Task: estimate the HSE result for L12 Ag3Mg (Pm-3m, cubic).
Answer: lowest optical phonon at the zone centre (negative if imaginary) 98.95 cm⁻¹

Task: estimate the r²SCAN result for Cu2ZnPbS4 (I-4) (remark: metallic, and in good metals electrons carry most of the heat; the lattice part leaves out scattering by electrons, so may be too high).
Answer: lowest optical phonon at the zone centre (negative if imaginary) 72.75 cm⁻¹, mean lattice thermal conductivity at 300 K 6.263 W/(m K), lattice thermal conductivity across the c axis at 300 K 6.521 W/(m K), lattice thermal conductivity along the c axis at 300 K 5.745 W/(m K) and mean lattice thermal conductivity at 300 K with a single isotope of each element 6.307 W/(m K)

Q: What does r²SCAN give for ordered In0.8Ga0.2Sb (Imm2, orthorhombic) (+2.4% biaxial strain in the (001) plane)?
A: The lowest optical phonon at the zone centre (negative if imaginary) is 39.64 cm⁻¹.

Task: estimate the PET-OMat-S (machine-learned potential) result for IrPSe (P2_13, cubic).
Answer: lowest optical phonon at the zone centre (negative if imaginary) 125.3 cm⁻¹

Task: estimate the PET-MAD-S 1.6 (machine-learned potential) result for Ga3Al3P2Sb4 (P3m1, trigonal) (on the lattice of Ga3Al3As2Sb4).
Answer: lowest optical phonon at the zone centre (negative if imaginary) 34.36 cm⁻¹

Task: estimate the SevenNet-l3i5 (machine-learned potential) result for Y2BiO2 (I4/mmm, tetragonal) (-1.2% biaxial strain in the (100) plane).
Answer: lowest optical phonon at the zone centre (negative if imaginary) 60.42 cm⁻¹

Q: What does r²SCAN give for AgBSe2 (C2/m, monoclinic)?
A: The lowest optical phonon at the zone centre (negative if imaginary) is 66.04 cm⁻¹.

Q: What does PET-OMAD-S+D3(BJ) (machine-learned potential) give for Au2ZnSiS4 (Pmn2_1, orthorhombic)?
A: The lowest optical phonon at the zone centre (negative if imaginary) is 28.00 cm⁻¹.

Q: What does PET-OMat-S (machine-learned potential) give for ordered MgMnSi0.75Ge0.25 (I4mm, tetragonal) (+0.5% uniaxial strain along [110]) (remark: not the ground state)?
A: The lowest optical phonon at the zone centre (negative if imaginary) is 114.1 cm⁻¹.

Q: What does PET-OMAD-S (machine-learned potential) give for AgBr3 (R-3m)?
A: The lowest optical phonon at the zone centre (negative if imaginary) is 44.16 cm⁻¹.

Q: What does MACE-MPA-0 (machine-learned potential) give for L12-ordered AuNi3 (on the lattice of AuCu3)?
A: The lowest optical phonon at the zone centre (negative if imaginary) is 100.8 cm⁻¹.

Task: estimate the r²SCAN result for MgMoNi2C (P4/mmm, tetragonal) (on the lattice of MgFeNi2C).
Answer: lowest optical phonon at the zone centre (negative if imaginary) -150.6 cm⁻¹

Task: estimate the r²SCAN result for Zr5Al2 (C2/m) (at 6 GPa).
Answer: lowest optical phonon at the zone centre (negative if imaginary) 111.2 cm⁻¹

Task: estimate the GGA-PBEsol result for SrCaMgS3 (C2/c, monoclinic) (on the lattice of SrCaMgSe3).
Answer: lowest optical phonon at the zone centre (negative if imaginary) -124.0 cm⁻¹

Task: estimate the GGA-PBEsol result for B3P2Sb (P3m1, trigonal).
Answer: lowest optical phonon at the zone centre (negative if imaginary) 122.3 cm⁻¹, mean lattice thermal conductivity at 300 K 146.7 W/(m K), lattice thermal conductivity across the c axis at 300 K 180.5 W/(m K), lattice thermal conductivity along the c axis at 300 K 79.06 W/(m K) and mean lattice thermal conductivity at 300 K with a single isotope of each element 168.4 W/(m K)

Task: estimate the PET-MAD-S 1.6 (machine-learned potential) result for NaRhS2 (R-3m, rhombohedral).
Answer: lowest optical phonon at the zone centre (negative if imaginary) 140.6 cm⁻¹, mean lattice thermal conductivity at 300 K 10.89 W/(m K), lattice thermal conductivity across the c axis at 300 K 14.46 W/(m K), lattice thermal conductivity along the c axis at 300 K 3.750 W/(m K) and mean lattice thermal conductivity at 300 K with a single isotope of each element 10.93 W/(m K)